* La2RhPd(001) [No. 38]: RPBE nitrogen adsorption energy calculated with the RPBE functional -0.40 eV
* Co2Ni3Zn4 [No. 10]: r2SCAN meta-GGA E_form -0.12 eV atom⁻¹
* BaAuSb [No. 194]: r²SCAN+rVV10 magnetization M 0.00 μ_B/atom
* Ba3HfTi2O9 [Cm]: r2SCAN meta-GGA volume 13.4 Å^3/atom